First-principles data

formula & symmetry & case & method & remark & result \\
\hline
rhombohedral zinc titanium fluoride ZnTiF$_6$ & R-3, rhombohedral & (11-26) facet & r2SCAN+U+rVV10 & - & surface energy γ 0.62 J m⁻² \\
tetragonal strontium manganese hafnium oxide Sr$_2$MnHfO$_6$ & I4/m, tetragonal & - & Boltzmann equation in r2SCAN+U & without scattering by spins & lattice thermal conductivity anisotropy κ$_{max}$/κ$_{min}$ at room temperature (r2SCAN+U, BTE) 1.13; lattice thermal conductivity along the least conductive direction at room temperature (BTE, r2SCAN+U) 3.90 W/m·K; κ$_l$,avg at room temperature from r²SCAN+U 4.07 W/m·K \\
ilmenite NaBiO$_3$ & R-3, rhombohedral & temperature: 600, carriers: holes, doping: 19 & r2SCAN & - & longitudinal modulus M passed to AMSET 110 GPa \\
Zr7O11N2 & P1 & - & G0W0 from r2SCAN (with r2SCAN's spin-orbit coupling added) & - & calculated spin-orbit-corrected G0W0 minimum direct gap 4.90 eV; calculated energy difference between the lowest direct and fundamental quasiparticle gaps (G₀W₀ including spin–orbit coupling) 0.04 eV \\
orthorhombic Fe$_6$SiB$_2$ & Immm, orthorhombic & (211) facet & r2SCAN & - & surface energy γ 2.32 J m⁻² \\
monoclinic lithium titanium oxide LiTi$_3$O$_6$ & C2/c, monoclinic & - & r2SCAN & - & density 3.87 g/cm³; formation energy ΔE$_{cp}$ relative to the most competing phases 25 meV per atom; cohesive energy (E$_{coh}$) 6.41 eV per atom; D(E$_F$) 0.30 per eV per atom \\
wurtzite InSb & P63mc & (10-13) surface & r2SCAN+rVV10 & - & surface energy γ 0.58 J m⁻² \\
rhombohedral ThNF & R-3m, rhombohedral & - & r2SCAN+rVV10 & - & density 9.43 g/cm³; formation energy ΔE$_{cp}$ relative to the most competing phases -117 meV per atom; cohesive energy (E$_{coh}$) 7.19 eV per atom \\